Si at the Σ13 (431)[-111] symmetric tilt grain boundary in bcc W (substituting for W, 0.98 solute atoms per nm²) was studied in PBEsol + Landauer transport (remark: the same calculation in r2SCAN missed its lab check on pure metals' clean boundaries; the functionals differ widely on the added resistance; may not be converged), where its specific resistance added to the clean boundary's equals 0.050 fΩ m², its specific resistance equals 1.37 fΩ m², its mean electron reflection probability equals 55.4 % and its Landauer conductance per area equals 0.4049 ×10¹⁵ S/m².